- bare W(110) surface, HfCl4 adsorbed on a full inhibitor layer of ethanethiol (bound by EtSH → C2H5S* + ½ H2; 6.1 per nm²), 1.48 nm² slab cell, gas phase at 10 Pa: transition-state theory on optB88-vdW//r2SCAN+rVV10 (remark: not checked against measurements; with estimated vibrations) log10 of the equilibrium fractional coverage by the intact molecule at 250 °C, ignoring reactions -9.6
- amorphous WO3 with 4.1 OH per nm² (a model of tungsten's native oxide), MoO2Cl2 adsorbed, 1.46 nm² cell, gas at 10 Pa: transition-state theory on r2SCAN+rVV10 (remark: not checked against measurements; one patch of a glass that a learned potential made) log10 of the equilibrium fractional coverage by the intact molecule at 250 °C, ignoring reactions -6.5
- bare Ru(0001) surface, dichlorobis(cyclopentadienyl)hafnium adsorbed on a full inhibitor layer of butanethiol (bound by BuSH → C4H9S* + ½ H2; 5.7 per nm²), 1.57 nm² slab cell, gas phase at 10 Pa: transition-state theory on optB88-vdW//r2SCAN+rVV10 (remark: not checked against measurements; with estimated vibrations) log10 of the equilibrium fractional coverage by the intact molecule at 250 °C, ignoring reactions -7.8
- a-HfO2 (6.7 OH/nm²), (cyclopentadienyl)tris(dimethylamido)hafnium adsorbed on a full inhibitor layer of HCOOH (bound by HCOOH + OH* → CHO2* + H2O; 6.7 per nm²), less one molecule per cell,, 1.19 nm² slab cell, gas phase at 10 Pa: transition-state theory on rev-vdW-DF2//r2SCAN+rVV10 (remark: not checked against measurements; one patch of a glass that a learned potential made; with estimated vibrations) log10 of the equilibrium fractional coverage by the intact molecule at 250 °C, ignoring reactions -8.0
- bare Cu(111) surface, tetrakis(dimethylamido)hafnium adsorbed on a full inhibitor layer of butyl(dimethylamino)dimethylsilane (bound by SiMe2(nBu)(NMe2) → SiC8H20N* + ½ H2; 1.3 per nm²), less one molecule per cell,, 1.48 nm² slab cell, gas phase at 10 Pa: transition-state theory on r2SCAN+rVV10 (remark: not checked against measurements; with estimated vibrations) log10 of the equilibrium fractional coverage by the intact molecule at 250 °C, ignoring reactions -4.9
- a-SiO2 (4.1 OH/nm²), tetrakis(tert-butoxo)hafnium adsorbed on a full inhibitor layer of bis(dimethylamino)dimethylsilane (bound by SiMe2(NMe2)2 + H* → SiC4H12N* + C2H7N; 2.1 per nm²), 1.45 nm² slab cell, gas phase at 10 Pa: transition-state theory on ωB97M-V//r2SCAN+rVV10 (remark: not checked against measurements; crowded by its periodic images; one patch of a glass that a learned potential made; the slab has a lower form; with estimated vibrations) log10 of the equilibrium fractional coverage by the intact molecule at 250 °C, ignoring reactions -7.5
- amorphous Si3N4 with 4.3×10¹⁴ cm⁻² NH2 and 4.3×10¹⁴ cm⁻² NH, tetrakis(dimethylamido)hafnium adsorbed on a full inhibitor layer of 1,2,4-triazole (bound by triazole + NH2* → C2H2N3* + NH3; 3.4 per nm²), 1.16 nm² slab cell, gas phase at 10 Pa: transition-state theory on rev-vdW-DF2//r2SCAN+rVV10 (remark: not checked against measurements; one patch of a glass that a learned potential made; the slab has a lower form; with estimated vibrations) log10 of the equilibrium fractional coverage by the intact molecule at 250 °C, ignoring reactions -10.3
- bare TiN(100), bis(cyclopentadienyl)ruthenium adsorbed on a full inhibitor layer of bis(dimethylamino)dimethylsilane (bound by SiMe2(NMe2)2 → SiC4H12N* + C2H6N*; 1.1 per nm²), 1.78 nm² cell, gas at 10 Pa: transition-state theory on rev-vdW-DF2//r2SCAN+rVV10 (remark: not checked against measurements; its electronic state is in doubt; with estimated vibrations) log10 of the equilibrium fractional coverage by the intact molecule at 250 °C, ignoring reactions -8.1
- bare Mo(110), HfCl4 adsorbed on a full inhibitor layer of acetylacetone (enol) (bound by Hacac → C5H7O2* + ½ H2; 3.3 per nm²), 1.54 nm² cell, gas at 10 Pa: transition-state theory on optB88-vdW//r2SCAN+rVV10 (remark: not checked against measurements; with estimated vibrations) log10 of the equilibrium fractional coverage by the intact molecule at 250 °C, ignoring reactions -7.7
- hydroxylated m-ZrO2(-111) with 4.5 bridging OH/nm², MoO2Cl2 adsorbed on a full inhibitor layer of trimethoxy(propyl)silane (bound by Si(nPr)(OMe)3 + H* → SiC5H13O2* + CH4O; 2.3 per nm²), less one molecule per cell,, 1.33 nm² slab cell, gas phase at 10 Pa: transition-state theory on HSE06-D3(BJ)//r2SCAN+rVV10 (remark: not checked against measurements; with estimated vibrations) log10 of the equilibrium fractional coverage by the intact molecule at 400 °C, ignoring reactions 0.0
- a-Al2O3 (7.2 OH/nm²), Mo(C6H6)2 adsorbed on a full inhibitor layer of aniline (bound by aniline + OH* → C6H6N* + H2O; 4.5 per nm²), 1.11 nm² slab cell, gas phase at 10 Pa: transition-state theory on HSE06-D3(BJ)//r2SCAN+rVV10 (remark: not checked against measurements; a structure isn't fully relaxed; one patch of a glass that a learned potential made; the slab has a lower form; with estimated vibrations) log10 of the equilibrium fractional coverage by the intact molecule at 250 °C, ignoring reactions -7.4
- a-MoO3 with 4.1 OH/nm² (Mo native oxide model), MoOF4 adsorbed, 1.46 nm² slab cell, gas phase at 10 Pa: transition-state theory on optB88-vdW//r2SCAN+rVV10 (remark: not checked against measurements; one patch of a glass that a learned potential made) log10 of the equilibrium fractional coverage by the intact molecule at 250 °C, ignoring reactions -4.0
- a-TiO2 (4.1 OH/nm²), MoO2Cl2 adsorbed on a full inhibitor layer of 3-hexyne (bound by hexyne + H* → C6H11*; 2.7 per nm²), less one molecule per cell,, 1.46 nm² slab cell, gas phase at 10 Pa: transition-state theory on HSE06-D3(BJ)//r2SCAN+rVV10 (remark: not checked against measurements; one patch of a glass that a learned potential made; with estimated vibrations) log10 of the equilibrium fractional coverage by the intact molecule at 400 °C, ignoring reactions -5.8